A neutral Ge vacancy (next to 3 Te and 1 Ti) in HfTiGe2Te8 (space group Cm) (36-atom cell, from the pure elements) was studied in vdW-DF-C09 (remark: doubtful: it includes the strain energy of another functional's geometry), where its E_form equals 1.58 eV.
Within PBE, the neutral Zn vacancy (next to 4 Se) in SSe2Zn3 (space group #186) (36-atom cell) is found to have a mean outward relaxation of the nearest neighbours around the defect of -0.138 angstrom and a greatest distance moved by any host atom of 0.153 angstrom.
Within PBEsol, a neutral Mg antisite on the Cd site (site 2 of 3) in ordered Mg0.2Cd0.6Zn0.2Te (space group #8) (30-atom cell) is found to have a calculated largest energy gap near the Fermi level of 1.109 eV and a calculated energy of the lowest unoccupied state relative to the highest occupied state of 1.109 eV.
The (11-20) face of ordered ZnS0.5Se0.5 (space group #156) (3.9 Å film) was studied in PBEsol, where its ionization potential (IP) equals 6.15 eV.
A neutral Mg vacancy in Mg2HgZnO4 (space group Amm2) (32-atom cell) was studied in r²SCAN+rVV10, where its total magnetization of the cell equals 2 Bohr magnetons and its largest atomic spin magnetic moment equals 0.333 Bohr magnetons.
Within LDA, the (100) surface of CaZrAl2Pb2 (space group I4mm) (4.3 Å film) is found to have a surface energy per unit area of 1.03 J/m².
Within PBE, the (110) face of ordered CoGa0.5Al0.5 (space group #123) (8.1 Å film) is found to have a calculated VBM–CBM gap of 0.00 eV.
The (001) face of lacunar spinel GaSe8Ta4 (15.5 Å film) was studied in PBE, where its E_vac − EF equals 4.60 eV.